Computed values

According to RPBE, Ir grown pseudomorphically on Pd(111) (remark: the same calculation in r2SCAN+rVV10 missed its lab check on wetting; the slab's magnetism may be an artefact) has a formation energy per atom of monolayer 1 relative to the unstrained bulk metal (negative = wetting) of 0.69 eV, an areal energy cost of depositing the first monolayer from the bulk metal (negative if favorable) of 1.60 J m⁻², a per-atom atomization energy of the first adsorbed monolayer, to free atoms and the bare substrate of 5.84 eV and an energy cost per atom of placing the first monolayer in the second layer, with the substrate's top layer above it of -0.39 eV.
According to DFT (PBEsol), Co grown pseudomorphically on Rh(111) (remark: the same calculation in r2SCAN+rVV10 missed its lab check on wetting) has a formation energy per atom of monolayer 1 relative to the unstrained bulk metal (negative = wetting) of 0.28 eV, an incremental formation energy per atom of layer 2 vs. unstrained bulk metal of 0.06 eV, an incremental formation energy per atom of layer 3 vs. unstrained bulk metal of 0.25 eV, an areal energy cost of depositing the first monolayer from the bulk metal (negative if favorable) of 0.71 J m⁻², a per-atom atomization energy of the first adsorbed monolayer, to free atoms and the bare substrate of 5.54 eV and an energy cost per atom of placing the first monolayer in the second layer, with the substrate's top layer above it of -0.25 eV.
At the rev-vdW-DF2 level, pseudomorphic Hf on clean TaC(100) (remark: the same calculation in r2SCAN+rVV10 missed its lab check on wetting) shows a formation energy per atom of monolayer 1 relative to the unstrained bulk metal (negative = wetting) of -0.11 eV, an incremental formation energy per atom of layer 2 vs. unstrained bulk metal of -0.16 eV, an incremental formation energy per atom of layer 3 vs. unstrained bulk metal of 0.05 eV, an areal energy cost of depositing the first monolayer from the bulk metal (negative if favorable) of -0.18 J m⁻² and a per-atom atomization energy of the first adsorbed monolayer, to free atoms and the bare substrate of 6.59 eV.
According to RPBE, pseudomorphic Ni on Pt(100) (remark: the same calculation in r2SCAN+rVV10 missed its lab check on wetting) has a formation energy per atom of monolayer 1 relative to the unstrained bulk metal (negative = wetting) of 0.04 eV, an incremental formation energy per atom of layer 2 vs. unstrained bulk metal of 0.13 eV, an incremental formation energy per atom of layer 3 vs. unstrained bulk metal of 0.11 eV, an areal energy cost of depositing the first monolayer from the bulk metal (negative if favorable) of 0.07 J m⁻², a per-atom atomization energy of the first adsorbed monolayer, to free atoms and the bare substrate of 4.10 eV and an energy cost per atom of placing the first monolayer in the second layer, with the substrate's top layer above it of -0.36 eV.
At the RPBE level, Mo grown pseudomorphically on V(110) (remark: the same calculation in r2SCAN+rVV10 missed its lab check on wetting) shows a formation energy per atom of monolayer 1 relative to the unstrained bulk metal (negative = wetting) of -0.08 eV, an incremental formation energy per atom of layer 2 vs. unstrained bulk metal of 0.23 eV, an incremental formation energy per atom of layer 3 vs. unstrained bulk metal of 0.14 eV, an areal energy cost of depositing the first monolayer from the bulk metal (negative if favorable) of -0.20 J m⁻², a per-atom atomization energy of the first adsorbed monolayer, to free atoms and the bare substrate of 5.73 eV and an energy cost per atom of placing the first monolayer in the second layer, with the substrate's top layer above it of 0.08 eV.
At the rev-vdW-DF2 level, W grown pseudomorphically on Au(111) (remark: the same calculation in r2SCAN+rVV10 missed its lab check on wetting) shows a formation energy per atom of monolayer 1 relative to the unstrained bulk metal (negative = wetting) of 1.82 eV, an incremental formation energy per atom of layer 2 vs. unstrained bulk metal of -0.08 eV, an incremental formation energy per atom of layer 3 vs. unstrained bulk metal of 0.44 eV, an areal energy cost of depositing the first monolayer from the bulk metal (negative if favorable) of 3.94 J m⁻², a per-atom atomization energy of the first adsorbed monolayer, to free atoms and the bare substrate of 6.91 eV and an energy cost per atom of placing the first monolayer in the second layer, with the substrate's top layer above it of -0.81 eV.
According to rev-vdW-DF2, pseudomorphic Co on clean MgO(100) (remark: the same calculation in r2SCAN+rVV10 missed its lab check on wetting) has a formation energy per atom of monolayer 1 relative to the unstrained bulk metal (negative = wetting) of 2.50 eV, an incremental formation energy per atom of layer 2 vs. unstrained bulk metal of -0.53 eV, an incremental formation energy per atom of layer 3 vs. unstrained bulk metal of 0.42 eV, an areal energy cost of depositing the first monolayer from the bulk metal (negative if favorable) of 4.55 J m⁻² and a per-atom atomization energy of the first adsorbed monolayer, to free atoms and the bare substrate of 2.67 eV.
According to r²SCAN+rVV10, pseudomorphic Cu on bare MgO(100) (remark: this method missed its lab check on wetting) has a formation energy per atom of monolayer 1 relative to the unstrained bulk metal (negative = wetting) of 1.81 eV, an incremental formation energy per atom of layer 2 vs. unstrained bulk metal of -0.36 eV, an incremental formation energy per atom of layer 3 vs. unstrained bulk metal of 0.20 eV, an areal energy cost of depositing the first monolayer from the bulk metal (negative if favorable) of 3.29 J m⁻² and a per-atom atomization energy of the first adsorbed monolayer, to free atoms and the bare substrate of 2.33 eV.
According to rev-vdW-DF2, pseudomorphic V on Pd(100) (remark: the same calculation in r2SCAN+rVV10 missed its lab check on wetting) has a formation energy per atom of monolayer 1 relative to the unstrained bulk metal (negative = wetting) of 0.42 eV, an incremental formation energy per atom of layer 2 vs. unstrained bulk metal of -0.37 eV, an incremental formation energy per atom of layer 3 vs. unstrained bulk metal of 0.17 eV, an areal energy cost of depositing the first monolayer from the bulk metal (negative if favorable) of 0.87 J m⁻² and an energy cost per atom of placing the first monolayer in the second layer, with the substrate's top layer above it of -1.45 eV.
At the DFT (PBEsol) level, Ti grown pseudomorphically on Rh(110) (remark: the same calculation in r2SCAN+rVV10 missed its lab check on wetting) shows a formation energy per atom of monolayer 1 relative to the unstrained bulk metal (negative = wetting) of -1.55 eV, an incremental formation energy per atom of layer 2 vs. unstrained bulk metal of 0.41 eV, an incremental formation energy per atom of layer 3 vs. unstrained bulk metal of -0.05 eV, an areal energy cost of depositing the first monolayer from the bulk metal (negative if favorable) of -2.45 J m⁻², a per-atom atomization energy of the first adsorbed monolayer, to free atoms and the bare substrate of 7.37 eV and an energy cost per atom of placing the first monolayer in the second layer, with the substrate's top layer above it of -0.42 eV.
At the r²SCAN+rVV10 level, pseudomorphic Pd on Rh(110) (remark: this method missed its lab check on wetting; the slab's magnetism may be an artefact; this method wrongly makes the bulk metal magnetic) shows a formation energy per atom of monolayer 1 relative to the unstrained bulk metal (negative = wetting) of -0.33 eV, an incremental formation energy per atom of layer 2 vs. unstrained bulk metal of -0.07 eV, an incremental formation energy per atom of layer 3 vs. unstrained bulk metal of 0.06 eV and an areal energy cost of depositing the first monolayer from the bulk metal (negative if favorable) of -0.52 J m⁻².
According to RPBE, pseudomorphic Fe on fcc Co(100) (remark: the same calculation in r2SCAN+rVV10 missed its lab check on wetting) has a formation energy per atom of monolayer 1 relative to the unstrained bulk metal (negative = wetting) of 0.03 eV, an incremental formation energy per atom of layer 2 vs. unstrained bulk metal of 0.05 eV, an incremental formation energy per atom of layer 3 vs. unstrained bulk metal of 0.10 eV, an areal energy cost of depositing the first monolayer from the bulk metal (negative if favorable) of 0.08 J m⁻², a per-atom atomization energy of the first adsorbed monolayer, to free atoms and the bare substrate of 4.24 eV and an energy cost per atom of placing the first monolayer in the second layer, with the substrate's top layer above it of 0.01 eV.
According to r²SCAN+rVV10, pseudomorphic Nb on Fe(100) (remark: this method missed its lab check on wetting) has a formation energy per atom of monolayer 1 relative to the unstrained bulk metal (negative = wetting) of 0.14 eV, an incremental formation energy per atom of layer 2 vs. unstrained bulk metal of 0.21 eV, an incremental formation energy per atom of layer 3 vs. unstrained bulk metal of 0.18 eV, an areal energy cost of depositing the first monolayer from the bulk metal (negative if favorable) of 0.27 J m⁻², a per-atom atomization energy of the first adsorbed monolayer, to free atoms and the bare substrate of 6.62 eV and an energy cost per atom of placing the first monolayer in the second layer, with the substrate's top layer above it of 0.26 eV.
At the rev-vdW-DF2 level, Os grown pseudomorphically on Ag(111) (remark: the same calculation in r2SCAN+rVV10 missed its lab check on wetting) shows a formation energy per atom of monolayer 1 relative to the unstrained bulk metal (negative = wetting) of 2.31 eV, an incremental formation energy per atom of layer 2 vs. unstrained bulk metal of -0.31 eV, an incremental formation energy per atom of layer 3 vs. unstrained bulk metal of 0.15 eV, an areal energy cost of depositing the first monolayer from the bulk metal (negative if favorable) of 5.07 J m⁻², a per-atom atomization energy of the first adsorbed monolayer, to free atoms and the bare substrate of 6.40 eV and an energy cost per atom of placing the first monolayer in the second layer, with the substrate's top layer above it of -0.44 eV.
At the DFT (PBEsol) level, Mo grown pseudomorphically on W(110) (remark: the same calculation in r2SCAN+rVV10 missed its lab check on wetting) shows a formation energy per atom of monolayer 1 relative to the unstrained bulk metal (negative = wetting) of -0.18 eV, an incremental formation energy per atom of layer 2 vs. unstrained bulk metal of -0.01 eV, an incremental formation energy per atom of layer 3 vs. unstrained bulk metal of -0.01 eV, an areal energy cost of depositing the first monolayer from the bulk metal (negative if favorable) of -0.40 J m⁻², a per-atom atomization energy of the first adsorbed monolayer, to free atoms and the bare substrate of 7.29 eV and an energy cost per atom of placing the first monolayer in the second layer, with the substrate's top layer above it of 0.15 eV.
According to rev-vdW-DF2, pseudomorphic Ta on Au(100) (remark: the same calculation in r2SCAN+rVV10 missed its lab check on wetting) has a formation energy per atom of monolayer 1 relative to the unstrained bulk metal (negative = wetting) of 1.13 eV, an areal energy cost of depositing the first monolayer from the bulk metal (negative if favorable) of 2.11 J m⁻², a per-atom atomization energy of the first adsorbed monolayer, to free atoms and the bare substrate of 7.13 eV and an energy cost per atom of placing the first monolayer in the second layer, with the substrate's top layer above it of -1.36 eV.
According to DFT (PBEsol), Os grown pseudomorphically on Au(100) (remark: the same calculation in r2SCAN+rVV10 missed its lab check on wetting) has a formation energy per atom of monolayer 1 relative to the unstrained bulk metal (negative = wetting) of 2.94 eV, an incremental formation energy per atom of layer 2 vs. unstrained bulk metal of -0.78 eV, an incremental formation energy per atom of layer 3 vs. unstrained bulk metal of 1.04 eV, an areal energy cost of depositing the first monolayer from the bulk metal (negative if favorable) of 5.66 J m⁻², a per-atom atomization energy of the first adsorbed monolayer, to free atoms and the bare substrate of 6.52 eV and an energy cost per atom of placing the first monolayer in the second layer, with the substrate's top layer above it of -1.06 eV.
At the rev-vdW-DF2 level, pseudomorphic Pd on clean TaC(100) (remark: the same calculation in r2SCAN+rVV10 missed its lab check on wetting) shows a formation energy per atom of monolayer 1 relative to the unstrained bulk metal (negative = wetting) of 0.15 eV, an incremental formation energy per atom of layer 2 vs. unstrained bulk metal of 0.06 eV, an incremental formation energy per atom of layer 3 vs. unstrained bulk metal of 0.08 eV, an areal energy cost of depositing the first monolayer from the bulk metal (negative if favorable) of 0.24 J m⁻² and a per-atom atomization energy of the first adsorbed monolayer, to free atoms and the bare substrate of 3.88 eV.
According to DFT (PBEsol), Co grown pseudomorphically on Pt(100) (remark: the same calculation in r2SCAN+rVV10 missed its lab check on wetting) has a formation energy per atom of monolayer 1 relative to the unstrained bulk metal (negative = wetting) of 0.29 eV, an incremental formation energy per atom of layer 2 vs. unstrained bulk metal of 0.07 eV, an incremental formation energy per atom of layer 3 vs. unstrained bulk metal of 0.15 eV, an areal energy cost of depositing the first monolayer from the bulk metal (negative if favorable) of 0.60 J m⁻², a per-atom atomization energy of the first adsorbed monolayer, to free atoms and the bare substrate of 5.53 eV and an energy cost per atom of placing the first monolayer in the second layer, with the substrate's top layer above it of -0.61 eV.
At the DFT (PBEsol) level, pseudomorphic Mo on monolayer MoS2 (remark: the same calculation in r2SCAN+rVV10 missed its lab check on wetting) shows a formation energy per atom of monolayer 1 relative to the unstrained bulk metal (negative = wetting) of 2.36 eV, an incremental formation energy per atom of layer 2 vs. unstrained bulk metal of 0.14 eV, an incremental formation energy per atom of layer 3 vs. unstrained bulk metal of 0.42 eV, an areal energy cost of depositing the first monolayer from the bulk metal (negative if favorable) of 4.42 J m⁻² and a per-atom atomization energy of the first adsorbed monolayer, to free atoms and the bare substrate of 4.76 eV.
At the RPBE level, Ti grown pseudomorphically on Pt(111) (remark: the same calculation in r2SCAN+rVV10 missed its lab check on wetting) shows a formation energy per atom of monolayer 1 relative to the unstrained bulk metal (negative = wetting) of -0.51 eV, an incremental formation energy per atom of layer 2 vs. unstrained bulk metal of -0.11 eV, an incremental formation energy per atom of layer 3 vs. unstrained bulk metal of 0.15 eV, an areal energy cost of depositing the first monolayer from the bulk metal (negative if favorable) of -1.19 J m⁻², a per-atom atomization energy of the first adsorbed monolayer, to free atoms and the bare substrate of 5.33 eV and an energy cost per atom of placing the first monolayer in the second layer, with the substrate's top layer above it of -1.51 eV.
At the r²SCAN+rVV10 level, Re grown pseudomorphically on Os(0001) (remark: this method missed its lab check on wetting) shows a formation energy per atom of monolayer 1 relative to the unstrained bulk metal (negative = wetting) of -0.15 eV, an incremental formation energy per atom of layer 2 vs. unstrained bulk metal of -0.06 eV, an incremental formation energy per atom of layer 3 vs. unstrained bulk metal of -0.07 eV, an areal energy cost of depositing the first monolayer from the bulk metal (negative if favorable) of -0.37 J m⁻², a per-atom atomization energy of the first adsorbed monolayer, to free atoms and the bare substrate of 8.11 eV and an energy cost per atom of placing the first monolayer in the second layer, with the substrate's top layer above it of -0.26 eV.
According to DFT (PBEsol), W grown pseudomorphically on monolayer WSe2 (remark: the same calculation in r2SCAN+rVV10 missed its lab check on wetting; a form with a torn or sheared substrate is lower) has a formation energy per atom of monolayer 1 relative to the unstrained bulk metal (negative = wetting) of 4.41 eV, an incremental formation energy per atom of layer 2 vs. unstrained bulk metal of -0.84 eV, an areal energy cost of depositing the first monolayer from the bulk metal (negative if favorable) of 7.62 J m⁻² and a per-atom atomization energy of the first adsorbed monolayer, to free atoms and the bare substrate of 4.73 eV.
At the RPBE level, a cobalt film strained to the in-plane lattice constant of bare, titanium-terminated TiN(111) (remark: the same calculation in r2SCAN+rVV10 missed its lab check on wetting; the slab's magnetism may be an artefact) shows a formation energy per atom of monolayer 1 relative to the unstrained bulk metal (negative = wetting) of 0.07 eV, an incremental formation energy per atom of layer 2 vs. unstrained bulk metal of 0.52 eV, an incremental formation energy per atom of layer 3 vs. unstrained bulk metal of 0.44 eV, an areal energy cost of depositing the first monolayer from the bulk metal (negative if favorable) of 0.14 J m⁻² and a per-atom atomization energy of the first adsorbed monolayer, to free atoms and the bare substrate of 4.28 eV.
According to r²SCAN+rVV10, Cu grown pseudomorphically on Pt(111) (remark: this method missed its lab check on wetting; the slab's magnetism may be an artefact) has a formation energy per atom of monolayer 1 relative to the unstrained bulk metal (negative = wetting) of -0.09 eV, an incremental formation energy per atom of layer 2 vs. unstrained bulk metal of 0.05 eV, an incremental formation energy per atom of layer 3 vs. unstrained bulk metal of 0.15 eV, an areal energy cost of depositing the first monolayer from the bulk metal (negative if favorable) of -0.22 J m⁻², a per-atom atomization energy of the first adsorbed monolayer, to free atoms and the bare substrate of 4.23 eV and an energy cost per atom of placing the first monolayer in the second layer, with the substrate's top layer above it of -0.40 eV.
According to RPBE, pseudomorphic Au on clean TiN(100) (remark: the same calculation in r2SCAN+rVV10 missed its lab check on wetting) has a formation energy per atom of monolayer 1 relative to the unstrained bulk metal (negative = wetting) of 0.23 eV, an incremental formation energy per atom of layer 2 vs. unstrained bulk metal of 0.22 eV, an areal energy cost of depositing the first monolayer from the bulk metal (negative if favorable) of 0.41 J m⁻² and a per-atom atomization energy of the first adsorbed monolayer, to free atoms and the bare substrate of 2.23 eV.
At the rev-vdW-DF2 level, Cu grown pseudomorphically on Rh(111) (remark: the same calculation in r2SCAN+rVV10 missed its lab check on wetting) shows a formation energy per atom of monolayer 1 relative to the unstrained bulk metal (negative = wetting) of -0.18 eV, an incremental formation energy per atom of layer 2 vs. unstrained bulk metal of -0.02 eV, an incremental formation energy per atom of layer 3 vs. unstrained bulk metal of 0.04 eV, an areal energy cost of depositing the first monolayer from the bulk metal (negative if favorable) of -0.46 J m⁻², a per-atom atomization energy of the first adsorbed monolayer, to free atoms and the bare substrate of 3.78 eV and an energy cost per atom of placing the first monolayer in the second layer, with the substrate's top layer above it of 0.33 eV.
At the RPBE level, pseudomorphic Cu on Os(0001) (remark: the same calculation in r2SCAN+rVV10 missed its lab check on wetting) shows a formation energy per atom of monolayer 1 relative to the unstrained bulk metal (negative = wetting) of -0.27 eV, an incremental formation energy per atom of layer 2 vs. unstrained bulk metal of 0.01 eV, an incremental formation energy per atom of layer 3 vs. unstrained bulk metal of 0.04 eV, an areal energy cost of depositing the first monolayer from the bulk metal (negative if favorable) of -0.67 J m⁻², a per-atom atomization energy of the first adsorbed monolayer, to free atoms and the bare substrate of 3.31 eV and an energy cost per atom of placing the first monolayer in the second layer, with the substrate's top layer above it of 1.08 eV.
At the rev-vdW-DF2 level, pseudomorphic Ni on Ru(0001) (remark: the same calculation in r2SCAN+rVV10 missed its lab check on wetting) shows a formation energy per atom of monolayer 1 relative to the unstrained bulk metal (negative = wetting) of -0.09 eV, an incremental formation energy per atom of layer 2 vs. unstrained bulk metal of 0.20 eV, an incremental formation energy per atom of layer 3 vs. unstrained bulk metal of 0.19 eV, an areal energy cost of depositing the first monolayer from the bulk metal (negative if favorable) of -0.22 J m⁻² and an energy cost per atom of placing the first monolayer in the second layer, with the substrate's top layer above it of 0.56 eV.
At the DFT (PBEsol) level, a copper film strained to the in-plane lattice constant of bare cubic TaN(100) (remark: the same calculation in r2SCAN+rVV10 missed its lab check on wetting; depends on the slab's thickness, as the crystal is unstable; a layer relaxed to another structure in this method; a soft, vacancy-free slab, unlike the real crystal; the slab's layers can slide, which moves energies by 0.2 eV) shows a formation energy per atom of monolayer 1 relative to the unstrained bulk metal (negative = wetting) of 0.90 eV, an areal energy cost of depositing the first monolayer from the bulk metal (negative if favorable) of 1.49 J m⁻² and a per-atom atomization energy of the first adsorbed monolayer, to free atoms and the bare substrate of 3.18 eV.
According to RPBE, Os grown pseudomorphically on W(100) (remark: the same calculation in r2SCAN+rVV10 missed its lab check on wetting) has a formation energy per atom of monolayer 1 relative to the unstrained bulk metal (negative = wetting) of -0.51 eV, an incremental formation energy per atom of layer 2 vs. unstrained bulk metal of 1.14 eV, an incremental formation energy per atom of layer 3 vs. unstrained bulk metal of 0.73 eV, an areal energy cost of depositing the first monolayer from the bulk metal (negative if favorable) of -0.81 J m⁻², a per-atom atomization energy of the first adsorbed monolayer, to free atoms and the bare substrate of 8.11 eV and an energy cost per atom of placing the first monolayer in the second layer, with the substrate's top layer above it of 0.91 eV.
At the RPBE level, Rh grown pseudomorphically on Ni(110) (remark: the same calculation in r2SCAN+rVV10 missed its lab check on wetting) shows a formation energy per atom of monolayer 1 relative to the unstrained bulk metal (negative = wetting) of 0.16 eV, an incremental formation energy per atom of layer 2 vs. unstrained bulk metal of 0.30 eV, an areal energy cost of depositing the first monolayer from the bulk metal (negative if favorable) of 0.28 J m⁻², a per-atom atomization energy of the first adsorbed monolayer, to free atoms and the bare substrate of 4.83 eV and an energy cost per atom of placing the first monolayer in the second layer, with the substrate's top layer above it of -0.05 eV.